When At2 Hg1 O2 Sr2 in No. 12 is calculated with r2SCAN+rVV10, the formation enthalpy is -1.89 eV/atom.

When Sc3S4 (scandium sulfide) in No. 139 is calculated with r²SCAN, the formation enthalpy is -2.17 eV/atom.